Calculated properties

compound; symmetry; system; functional; remark; result
AgInTeSe; Cc, No. 9; -; r²SCAN+rVV10 and r²SCAN; -; elastic tensor component C46 -0.8 GPa
β-AgGaO2; -; T = 300 K; r2SCAN; -; "third- to second-order force ratio F_3/F_2 in percent at classical thermal displacements 20; four-phonon share of heat-carrying phonon scattering in per cent 32; percentage contribution of tunneling to thermal conductivity 38"
LaFe2P2; I4/mmm, No. 139; -; r2SCAN; -; "α_a (300 K) 13.5 ppm/°C; linear thermal expansion coefficient α_b at 300 K 13.5 ppm/°C; α_c(300 K) 6.2 ppm/°C"
Na5AuO4; C2/m; -; r2SCAN; without LO-TO splitting; ω_max(Γ) 556 cm-1
Mg14CoVO16; P4/mmm, No. 123; -; r²SCAN+U; -; "magnesium phonon band centre 346 cm-1; cobalt phonon band centre 224 cm-1; vanadium phonon band centre 294 cm-1; oxygen phonon band centre 445 cm-1"
FeIn(BO3)2; R-3, No. 148; -; r²SCAN+U; -; "u_rms of Fe along c at 298 K 0.064 Å; u_rms,⊥c(Fe, 298 K) 0.061 Å; u_rms of In along c at 298 K 0.063 Å; u_rms,⊥c(In, 298 K) 0.061 Å; u_rms of B along c at 298 K 0.073 Å; u_rms,⊥c(B, 298 K) 0.062 Å"
Cu2ZnSiTe2Se2; C2, No. 5; -; r²SCAN with spin–orbit coupling; The undoped crystal's own electrons and holes change the coefficient by 10 μV/K or more up to 10¹⁸ per cm³ at 600 K and up to 10¹⁹ at 900 K, and the second set's often at heavier doping and lower temperature too. Those values, of which some even have their sign reversed, hang on the gap, and on giving electrons and holes the same relaxation time. r2SCAN usually makes a gap too narrow. HSE06 gives these bands a gap of 1.24 eV; "intrinsic carrier conc. (T = 600 K) 4.5e+16 per cm³; intrinsic carrier conc. (T = 900 K) 9.3e+17 per cm³"
InCrSbO6; P42nm; at 600 K; r²SCAN+U; -; "a-axis lattice thermal conductivity of a single 100 nm grain 5.0 W/(m·K); b-axis κ_ph within one 100 nm crystallite 5.0 W/(m·K); lattice contribution to the thermal conductivity along c within one grain of size 100 nm 4.3 W/(m·K)"